First-principles data

Pd3Cs2S4 in Fmmm, No. 69, (110) surface plane, 5.4 Å thick film; HSE06 hybrid DFT; VBM depth below vacuum 3.6 eV
Al2Zn2Ca in Cmme, No. 67, Si_Al (5-fold site), 1 of 12 replaced; HSE06 hybrid DFT; mean density of states in a window of roughly ±0.4 eV centred on E_F 0.280 states/eV per atom
Rh4Cr, (110) slab, around 13 Å thick, {210} surface in the parent cubic setting, substitutional Co on the outermost Rh sites; DFT (PBEsol); mean density of states in a window of roughly ±0.2 eV centred on E_F 1.421 states/eV per atom; spin polarization ratio near the Fermi energy 3.09 %; maximum local spin moment 1.737 μB
In2Pt in Fm-3m, No. 225, Cr_In, 1 of 16 replaced; r2SCAN meta-GGA (remark: doubtful: a missing or small moment may come from starting with too little spin, or none); length of lattice vector a 6.372 Å; doped-site bond distance d_avg, averaged over the 4 nearest neighbours 2.573 Å; lattice volume change on a per-atom basis -1.813 %
AgYSSe in R-3m, No. 166, P_S, 1 of 8 replaced; r2SCAN meta-GGA; length of lattice vector a 4.398 Å; c-axis lattice parameter 33.80 Å; doped-site bond distance d_avg, averaged over the 4 nearest neighbours 2.686 Å; lattice volume change on a per-atom basis 1.047 %
SnIrCa in P31m, No. 157; TM; mean density of states in a window of roughly ±0.4 eV centred on E_F 0.496 states/eV per atom
InMgSiN3 in Cc, No. 9; HSE06 hybrid DFT; calculated band gap 3.4 eV
VNb2ZrN4 in Pmm2, No. 25, W_Nb (site 1 of 2), 1 of 8 replaced; r2SCAN meta-GGA; substitution energy E_sub 1.8 eV
B1 MgSe, Ir_Mg, 1 of 16 replaced; HSE06 hybrid DFT (remark: doubtful: it includes the strain energy of another functional's geometry); substitution energy E_sub 4.2 eV
LaSc5Zn4 in P4/mmm, (101) surface, 13.1 Å film; HSE06 hybrid DFT (remark: doubtful: it includes the strain energy of another functional's geometry); E_surf 1.4 J/m^2
Sc4CP2 in Pbam, No. 55; MACE-MPA-0 (machine-learned potential); arithmetic mean of the Voigt and Reuss shear moduli 58.15 GPa; Young's modulus (Voigt–Reuss–Hill average) 145.8 GPa; ν (Hill average) 0.254; aggregate compressional wave velocity V_P 7.189 km s⁻¹; speed of sound (shear waves, polycrystal) 4.130 km s⁻¹; Θ_D (elastic) 524.4 K
Ba6Pd2Zn, (11-20) film, about 8 Å thick (on the ordered crystal's own axes), with Sr for the outermost Ba; vdW-DF3-opt2; WF 2.6 eV
scheelite-type BaWO4 in I41/a, Sc substituting for Ba, 1 in 8; r2SCAN meta-GGA; doped-site bond distance d_avg, averaged over the 8 nearest neighbours 2.491 Å; lattice volume change on a per-atom basis -4.241 %
CrB-type NbB in Cmcm, No. 63; OFR2; mean density of states in a window of roughly ±0.4 eV centred on E_F 0.243 states/eV per atom
In7AgBa2 in P-4m2, No. 115, neutral V_In (site 1 of 5), 30-atom supercell, referenced to the pure elements; SOGGA (remark: doubtful: it includes the strain energy of another functional's geometry); defect formation energy 0.9 eV
P2WO8 in P-3m1, No. 164, freestanding sheet, 1 monolayer; optB86b-vdW; VBM depth below vacuum 9.8 eV
AlAuClBr3 in P1, No. 1; r2SCAN+D4; volume per atom 31 Å³ per atom
AlCo2Zr2 in Immm, No. 71, (100) surface plane, 8.0 Å thick film; HSE12s (remark: doubtful: it includes the strain energy of another functional's geometry); E_surf 2.0 J/m^2
Zr4TiC5 in I4/mmm, (110) surface, 9.2 Å film; HISS; calculated band gap 0.0 eV
ZnCuPt2 in I4/mmm, No. 139, (100) surface plane, 5.9 Å thick film; r2SCAN+SOC (remark: doubtful: it includes the strain energy of another functional's geometry); E_surf 1.9 J/m^2
InSrP in P4/nmm, No. 129; r2SCAN meta-GGA; calculated band gap 0.0 eV
AlGaBaTe4, (100) slab, slab thickness of about 8 Å, surface indexed in the ordered cell; r2SCAN meta-GGA; EA 3.7 eV
Mg4Te3S in Cm; r2SCAN meta-GGA; speed of sound (shear waves, polycrystal) 2.058 km s⁻¹; Θ_D (elastic) 220.0 K
V3TiC2AsP in Cm, No. 8; DFT (PBEsol); energy of mixing ΔE_mix (reference states: TiV3C2P2 and TiV3C2As2, both in space group P3m1) 6.815 meV atom⁻¹